intermetallic Ru6Pt (C2/m, No. 12), (100) slab, 13.3 Å film by GGA-PBEsol => surface energy 3.05 J/m²